Formula; Space group; Case; Method; Remark; Result
tetragonal W3Zr5; P4/mmm; -; r2SCAN; -; formation energy from the elements 0.20 eV per atom
hexagonal PbPd2; P6_3/mmc; biaxially strained by +1% in the (0001) plane; r2SCAN; doubtful: the average over energy may be far from the value at the Fermi level itself, and can even change the other way; D(E) averaged from about 0.2 eV below to about 0.2 eV above EF 0.473 states/eV per atom
cubic Ir3Ru; Pm-3m; same cell size and shape as FeIr3; HSE03; -; computed bandgap energy 0.00 eV
trigonal Hg2BaP2; P-3m1; -; PET-MAD-S 1.6 (machine-learned potential); -; "G_VRH 25.89 GPa; VRH Young's modulus 66.85 GPa; elastic stiffness coefficient c11 107.2 GPa; elastic stiffness coefficient c12 29.15 GPa; elastic stiffness coefficient c13 34.42 GPa; elastic stiffness coefficient c33 74.23 GPa"
monoclinic InAl7Ir2Ba2; P2/m; -; HSE06; -; computed bandgap energy 0.00 eV
NbRuCoAl; Pmmm; -; LDA; -; "D(E) averaged from about 0.2 eV below to about 0.2 eV above EF 0.869 states/eV per atom; mean Fermi velocity ⟨vF⟩ 2.808 10⁵ m/s; degree of spin polarisation around EF 16.66 %; G_VRH 81.42 GPa; VRH Young's modulus 219.0 GPa; largest atomic spin magnetic moment 0.293 μ_B"
monoclinic BiScO3; Cc; -; PBEsol; -; "cell length a 9.823 Å; lattice parameter b 5.781 Å; c-axis lattice parameter 10.01 Å; theoretical density 7.439 g/cm³; mean NN distance 2.104 Å; conventional-cell β 108.5 deg"
tetragonal Sc3O4Br; P4/mmm; -; r2SCAN; -; formation energy from the elements -3.38 eV per atom
monoclinic RuI3; C2/m; -; r2SCAN; -; "D(E) averaged from about 0.2 eV below to about 0.2 eV above EF 0.777 states/eV per atom; degree of spin polarisation around EF -86.12 %; largest atomic spin magnetic moment 0.652 μ_B"
monoclinic Mn2CoFe3; C2/m; biaxially strained by +1.6% in the (001) plane; HSEsol; -; magnetic moment per atom 2.91 μ_B/atom
AlTaO4; P1; on the lattice of GaTaO4; r2SCAN; -; hole effective mass (harmonic mean over directions) 2.945 m₀
hexagonal Cu6PtCo; P-6m2; same cell size and shape as CoPtNi6; PBEsol; -; "polycrystalline shear wave velocity 2.382 km/s; Debye characteristic temperature from elastic data 358.8 K"
Pb2MgSnSe2S2; Pm; -; PBEsol; -; atomic volume 24.5 Å^3/atom
rhombohedral Pb3BaLiB3N6; R-3m; -; r2SCAN; -; atomic volume 15.5 Å^3/atom
tetragonal In2PdMg5; I4/mmm; biaxially strained by +1% in the (001) plane; HSE06; -; computed bandgap energy 0.00 eV
monoclinic Hg5SnS3TeSe2; Cm; -; r2SCAN; -; "theoretical density 8.175 g/cm³; mean NN distance 2.610 Å; cell length a 20.80 Å; lattice parameter b 4.039 Å; c-axis lattice parameter 7.591 Å; conventional-cell β 106.7 deg"